First-principles data

Within r2SCAN0, N incorporated on the O sublattice (site 2 of 2) in Sc₂VAlO₆ (R3) (4.17% N doping) (remark: doubtful: the cell isn't fully relaxed) is found to have a calculated widest gap near the Fermi level of 4.354 eV, a calculated gap between filled and empty levels of 4.354 eV, a net spin moment of the cell of 7 μB and a largest spin moment on one atom of 1.635 μB.

Within LDA, Sc₃Se (Pnma) is found to have a density of states within about 0.4 eV of the Fermi level of 1.128 states/eV per atom.